Computed values

Crystal; Space group; Functional; Result
PdRh2Se4; Fd-3m; SevenNet-l3i5 (machine-learned potential); "shear modulus (Hill average) 12.50 GPa; Young's modulus (Hill average) 35.69 GPa; elastic constant C11 93.21 GPa; elastic constant C12 77.52 GPa; elastic constant C44 17.07 GPa; Poisson's ratio (Hill average) 0.428"
ordered HgS0.75Te0.25; Pmn21; Stillinger-Weber (force field); "shear modulus (Hill average) 21.06 GPa; Young's modulus (Hill average) 56.64 GPa; highest zone-centre vibration of the computed cell 345.5 cm⁻¹; Poisson's ratio (Hill average) 0.345; longitudinal speed of sound in a polycrystal 3.357 km/s; transverse speed of sound in a polycrystal 1.635 km/s"